DFT results

We ran hybrid DFT (HSE06) on an N atom (bonded to 1 Al at 1.89 Å and 3 Ga at 1.95 to 1.96 Å; 3.2 Å from the defect's centre; 1.0 Å into the Al0.25Ga0.75N from the interface at the Ga face (0001) of GaN) at an N vacancy (charge 0; spin moment 1 μB; 1.6 Å into the GaN from the interface at the Ga face (0001) of GaN) in a stack of pseudomorphic Al0.25Ga0.75N on GaN(0001) (remark: one small model of the interface; the alloy is an ordered stand-in) and found that its nitrogen partial atomic charge (IAO scheme, ground state) is -0.90 e.
We ran hybrid DFT (HSE06) on an N atom (bonded to 3 Ga at 1.84 to 1.85 Å; 2.2 Å from the defect's centre; 6.3 Å into the GaN from the interface at the N face (000-1) of GaN) at a Ga vacancy (charge -2; spin moment 1 μB; 4.2 Å into the GaN from the interface at the N face (000-1) of GaN) in a stack of Al₂O₃ layer on the (0001) surface of GaN (remark: one small model of the interface; the glass has partly ordered) and found that its nitrogen partial atomic charge (IAO scheme, ground state) is -0.91 e.
We ran hybrid DFT (HSE06) on an added N atom (bonded to 1 In at 2.07 Å and 3 Hf at 2.12 to 2.25 Å; 1.5 Å into the amorphous HfO2 from the interface) at an O vacancy with 2 N in place of 2 O beside it (charge +3; spin moment 1 μB; 1.0 Å into the amorphous In2O3 from the interface) in a stack of amorphous In₂O₃ with an amorphous HfO₂ overlayer (remark: one small model of the interface; includes a wider rearrangement of the stack; an unsure alignment; atoms move off their sites; the defect has rebonded away from its first site) and found that its nitrogen partial atomic charge (IAO scheme, ground state) is -0.96 e.
We ran hybrid DFT (HSE06) on an N atom (bonded to 1 Si at 1.78 Å and 3 Ga at 1.88 to 1.96 Å; 1.9 Å from the defect's centre; 0.9 Å into the GaN from the interface) at a Ga dangling bond (backed by three N) (charge +1; 1.0 Å into the GaN from the interface) in a stack of SiO2 on GaN(1-100) (remark: one small model of the interface) and found that its nitrogen partial atomic charge (IAO scheme, ground state) is -0.93 e.
We ran hybrid DFT (HSE06) on an N atom (bonded to 4 Ga at 1.93 to 1.97 Å; 3.2 Å from the defect's centre; 5.9 Å into the GaN from the interface at the N face (000-1) of GaN) at an N vacancy (charge -1; 6.0 Å into the GaN from the interface at the N face (000-1) of GaN) in a stack of GaN capped with Si₃N₄ on its polar surfaces (remark: one small model of the interface) and found that its nitrogen partial atomic charge (IAO scheme, ground state) is -0.85 e.